Computed values

r2SCAN on HSE06 geometries gives the Cu-N pair (Cu<sub>i</sub>–N<sub>O</sub>) in alpha-aluminum oxide (charge +3, spin 3/2, about C1 symmetry, nucleus: O with 4 Al at 1.90 to 2.12 Å and 1 Cu at 1.91 Å, 2.73 Å from the atom with the most spin) an e²qQ/h for ¹⁷O of -3.51 MHz and a spin density integrated over the atom's Voronoi cell of 0.175 electrons. PBEsol on HSE06 geometries predicts that the Y-In pair (Y<sub>Hf</sub>–In<sub>Hf</sub>) in monoclinic hafnia (charge -1, spin 1/2, about C1 symmetry, nucleus: O with 2 Hf at 2.14 to 2.18 Å, 1 In at 2.19 Å and 1 Y at 2.32 Å, 2.47 Å from the atom with the most spin) (remark: this charge is never the stable one; the sign means little, as η is near 1) has an e²qQ/h for ¹⁷O of -1.84 MHz.